DFT results

| compound | theory | remark | valence band offset ΔE_v (positive if lower in the top layer) [eV] |
|---|---|---|---|
| Mo0.5W0.5S2 on MoS2 | r²SCAN+rVV10 with HSE06 band edges | this method failed a lab check: barrier for holes | -0.184 |
| monolayer MgI2 stacked on monolayer PdSe2 | r²SCAN+rVV10 with HSE06 band edges | this method failed a lab check: barrier for holes | 0.834 |
| MgCl2 on ZrNI | r²SCAN+rVV10 with HSE06 band edges | this method failed a lab check: barrier for holes | 3.86 |
| WSi2N4 on WSe2 | r²SCAN+rVV10 with HSE06 band edges | this method failed a lab check: barrier for holes | 0.492 |